A neutral carbon-on-nitrogen antisite defect in tetragonal Rb₂HgC₄N₄ in I4₁/amd (44-atom cell) was studied in r²SCAN+rVV10, where its net magnetic moment of the simulation cell (spin only) equals 1 μ_B and its maximum site-projected spin moment equals 0.209 μ_B.
A carbon-for-phosphorus substitution in monoclinic Cs₂PtP₂ in C2/c (1 in 12) was studied in GGA-PBEsol, where its net magnetic moment of the simulation cell (spin only) equals 1 μ_B and its maximum site-projected spin moment equals 0.165 μ_B.